{"formula": "Li2HOI", "sg": "Pnma, No. 62", "case": "(001) face, 13.2 Å slab", "xc": "SevenNet-l3i5 (machine-learned potential)", "surface energy [J/m²]": 0.21}